Sr3Ir2O7 (C2/m) was studied in PBEsol (remark: doubtful), where its lattice constant b equals 5.634 Å.
Within PBE, Cs2PdI2F4 (C2/m, no. 12) is found to have a lattice constant b of 7.377 Å and a conventional-cell β of 125.7 degrees.